Formula; Theory; Remark; E_a from the adsorbed reactant [eV]
reaction Hf(HN(CH3)2)(N(CH3)2)Cp(NH)* → Hf(N(CH3)2)Cp(NH)* + HN(CH3)2* on Hf/N-terminated HfN(100); r²SCAN+rVV10//rev-vdW-DF2; the same calculation in rev-vdW-DF2 missed its lab check; 0.20